Computed values

formula & symmetry & system & method & calculated band gap [eV] & expt. \\
\hline
otavite (cadmium(II) carbonate) & R-3c & - & PBEsol+D3 & 2.76 & - \\
β-tin(II) selenide & Cmcm & (010) biaxial strain, ε = +2% & rev-vdW-DF2 & 0.41 & unstrained SnSe (orthorhombic, Pnma): band gap = 0.9 eV \\
ScAlN2 & P3m1 & +1.2% uniaxial strain along [11-20] & GW (G₀W₀@PBE) & 4.07 & - \\
GaAlN2 & P3m1 & -1.5% uniaxial strain along [0001] & HSE06@PBE & 4.08 & - \\
half-Heusler TiPtSn & F-43m & - & PBE0 & 2.00 & - \\
alpha-Zn3P2 & P42/nmc & - & PBE & 0.30 & band gap = 1.5 eV \\
aluminium monoxycarbide & P-6m2 & - & PBE0@PBE & 3.63 & - \\
LaYTe$_6$ & Amm2 & (001) biaxial strain, ε = -1% & LDA & 0.00 & - \\